NaGeCl3 (P21/c); r2SCAN+rVV10; calculated bandgap energy: 3.71 eV
LiSrTa2O6F (Imma); DFT-HSE06; calculated bandgap energy: 5.29 eV